| Formula | System | Functional | Remark | Shortest bond length Si-Ni [Å] | Longest bond length Si-Ni [Å] | Bond length Si-Si [Å] | Bond length Si-I (to the adsorbate) [Å] |
|---|---|---|---|---|---|---|---|
| pristine (010) facet of Pnma NiSi (smallest lattice constant b) | surface Si atom (bonded to 4 Ni and Si, and to I of the adsorbate; level with the adsorbate-free surface's top heavy atom; one of 2 alike) beside reacted SiI4 (split into I2Si (on Ni and Si) and 2 × I (on Ni and Si)), surface coverage 0.89 nm⁻² | r²SCAN+rVV10 | the thin slab distorts; the surface is metastable, as it has a lower form; other products may be lower | 2.26 | 2.37 | 2.51 | 2.72 |